First-principles data

Q: What does r2SCAN+SOC give for AlGa4P3NSb in No. 8 (remark: doubtful: it includes the strain energy of another functional's geometry)?
A: The Ga4AlP4Sb–Ga4AlN4Sb mixing energy (Imm2 endmembers as reference) is 49.48 meV/atom.